DFT results

| Compound | Case | Theory | Remark | Energy of reaction (final minus initial state) [eV] |
|---|---|---|---|---|
| near-interface dangling-bond defect on a Si atom bonded to three O atoms, in SiO₂ on (001) silicon (model 2) | 2.6 Å into the amorphous SiO2 from interface 1, total charge 0, reaction: Si• + H2 → Si-H + H | LC-ωPBE | one path at one site in one model; the reactants have a lower arrangement; the products have a lower arrangement; the same calculation in HSE06 missed its lab check | 0.11 |
| oxygen vacancy near the interface of silicon (001) with Si₄O₅N₂ | 4.7 Å into the amorphous Si4O5N2 from interface 1, total charge 0, reaction: among the atoms of Si-Si + H2, a step that breaks H-H and forms Si-H and Si-H | hybrid DFT (HSE06) | one path at one site in one model; may include a change elsewhere in the stack; not checked against measurements | -2.75 |